DFT results

| Crystal | Symmetry | Functional | Result |
|---|---|---|---|
| TeSe2 | Ama2, No. 40 | r2SCAN+rVV10 | theoretical density 4.70 g/cm^3; energy relative to competing phases 52 meV/atom; atomisation energy per atom 2.60 eV/atom |
| trirutile CoTa2O6 | - | r2SCAN+U | theoretical density 8.31 g/cm^3; energy relative to competing phases -42 meV/atom |
| Zr3CoZn | I4mm, No. 107 | r2SCAN | theoretical density 7.06 g/cm^3; energy relative to competing phases 23 meV/atom; atomisation energy per atom 4.89 eV/atom; D(E_F) 0.60 per eV per atom |
| RuInAs2 | Pmn2_1, No. 31 | r2SCAN+rVV10 | theoretical density 7.87 g/cm^3; atomisation energy per atom 4.04 eV/atom; D(E_F) 0.387 per eV per atom |